Computed values

HSE06 ΔSCF gives an O atom (bonded to 1 H at 1.01 Å, 1 Si at 1.71 Å and 1 Zr at 2.25 Å; bonded to the added H; 0.4 Å into the amorphous SiO2 from the interface) at an O vacancy with added 2 H (charge +4; 0.4 Å into the amorphous SiO2 from the interface) in a stack of orthorhombic Hf0.5Zr0.5O2(100) on amorphous SiO2 (remark: atoms' shifts narrowly missed their lab check; one small model of the interface; the alloy is an ordered stand-in; the passivant doesn't stay bonded at the defect) an O 1s binding energy shift with respect to the same atom without the defect of 3.26 eV. r²SCAN+rVV10 gives the ligand transfer F* + SiH2Cl2 → Cl* + SiH2FCl, which hands Cl to a top Ga atom (originally bonded to 3 F and 2 O) on fluorinated β-Ga₂O₃ (010) surface with an F coverage of 11.6 nm⁻² (simulation cell with a 1.37 nm² cross-section parallel to the surface) (remark: not checked against measurements; the ligand ends on another atom; the surface is metastable, as it has a lower form) a reaction energy at infinite separation of both reactants and products of -0.78 eV and a product desorption energy of 0.17 eV.